{"compound": "antiperovskite InNi₃N", "method": "r2SCAN meta-GGA", "unscreened Drude ħω_p [eV]": 3.04, "solar absorptance of an opaque sample [%]": 56, "visible light transmission (VLT) through a 10 nm film [%]": 38, "interband ε2 averaged over 800–2500 nm": 21}
{"compound": "Mo₆VNb", "space_group": "#38", "method": "r2SCAN meta-GGA", "unscreened Drude ħω_p [eV]": 7.10, "minimum Drude plasma frequency over polarization directions [eV]": 6.93, "lowest-energy plasmon [eV]": 11.17, "plasmonic quality factor −ε1/ε2 at 633 nm": 0.03, "solar absorptance of an opaque sample [%]": 33, "visible light transmission (VLT) through a 10 nm film [%]": 14}
{"compound": "Ir₃RhTa₄", "space_group": "#47", "method": "r2SCAN meta-GGA", "unscreened Drude ħω_p [eV]": 7.12, "minimum Drude plasma frequency over polarization directions [eV]": 6.91, "solar absorptance of an opaque sample [%]": 38, "visible light transmission (VLT) through a 10 nm film [%]": 19, "bandwidth of hyperbolic dispersion [eV]": 0.00, "interband ε2 averaged over 800–2500 nm": 14}
{"compound": "Ru₅WTa₂B₂", "space_group": "#127", "method": "r2SCAN meta-GGA", "unscreened Drude ħω_p [eV]": 3.53, "minimum Drude plasma frequency over polarization directions [eV]": 0.85, "solar absorptance of an opaque sample [%]": 45, "visible light transmission (VLT) through a 10 nm film [%]": 13, "bandwidth of hyperbolic dispersion [eV]": 0.65, "interband ε2 averaged over 800–2500 nm": 11}
{"compound": "Au₃Sr₂", "space_group": "#71", "method": "r2SCAN meta-GGA", "unscreened Drude ħω_p [eV]": 4.73, "minimum Drude plasma frequency over polarization directions [eV]": 4.09, "lowest-energy plasmon [eV]": 7.79, "plasmonic quality factor −ε1/ε2 at 633 nm": 0.62, "solar absorptance of an opaque sample [%]": 41, "visible light transmission (VLT) through a 10 nm film [%]": 44}
{"compound": "Pt₂Rh₃Ti₄", "space_group": "#12", "method": "r2SCAN meta-GGA", "unscreened Drude ħω_p [eV]": 2.94, "minimum Drude plasma frequency over polarization directions [eV]": 2.19, "lowest-energy plasmon [eV]": 12.70, "solar absorptance of an opaque sample [%]": 41, "visible light transmission (VLT) through a 10 nm film [%]": 16, "bandwidth of hyperbolic dispersion [eV]": 0.00}
{"compound": "Pt₃Cr₅", "space_group": "#65", "method": "r2SCAN meta-GGA", "unscreened Drude ħω_p [eV]": 4.11, "minimum Drude plasma frequency over polarization directions [eV]": 4.02, "lowest-energy plasmon [eV]": 11.47, "solar absorptance of an opaque sample [%]": 41, "visible light transmission (VLT) through a 10 nm film [%]": 17, "bandwidth of hyperbolic dispersion [eV]": 0.00}
{"compound": "GaInAu₃Ag", "space_group": "#11", "method": "r2SCAN meta-GGA", "unscreened Drude ħω_p [eV]": 6.48, "minimum Drude plasma frequency over polarization directions [eV]": 6.06, "lowest-energy plasmon [eV]": 10.34, "plasmonic quality factor −ε1/ε2 at 633 nm": 1.2, "solar absorptance of an opaque sample [%]": 22, "visible light transmission (VLT) through a 10 nm film [%]": 23}
{"compound": "Cu₄La₃Ge₄", "space_group": "#71", "method": "r2SCAN meta-GGA", "unscreened Drude ħω_p [eV]": 2.75, "minimum Drude plasma frequency over polarization directions [eV]": 2.37, "lowest-energy plasmon [eV]": 14.23, "solar absorptance of an opaque sample [%]": 51, "visible light transmission (VLT) through a 10 nm film [%]": 23, "bandwidth of hyperbolic dispersion [eV]": 0.00}
{"compound": "CuPd₈Si₂", "space_group": "#71", "method": "r2SCAN meta-GGA", "unscreened Drude ħω_p [eV]": 4.26, "minimum Drude plasma frequency over polarization directions [eV]": 4.05, "plasmonic quality factor −ε1/ε2 at 633 nm": 0.45, "solar absorptance of an opaque sample [%]": 35, "visible light transmission (VLT) through a 10 nm film [%]": 25, "bandwidth of hyperbolic dispersion [eV]": 0.00}
{"compound": "GaZn₃Ir₂Ba₂", "space_group": "#8", "method": "r2SCAN meta-GGA", "unscreened Drude ħω_p [eV]": 3.60, "minimum Drude plasma frequency over polarization directions [eV]": 2.49, "lowest-energy plasmon [eV]": 11.16, "plasmonic quality factor −ε1/ε2 at 633 nm": 0.39, "solar absorptance of an opaque sample [%]": 43, "visible light transmission (VLT) through a 10 nm film [%]": 33}
{"compound": "Cu₅PdGe₂", "space_group": "#55", "method": "r2SCAN meta-GGA", "unscreened Drude ħω_p [eV]": 6.74, "minimum Drude plasma frequency over polarization directions [eV]": 6.41, "lowest-energy plasmon [eV]": 16.65, "plasmonic quality factor −ε1/ε2 at 633 nm": 1.6, "solar absorptance of an opaque sample [%]": 25, "visible light transmission (VLT) through a 10 nm film [%]": 42}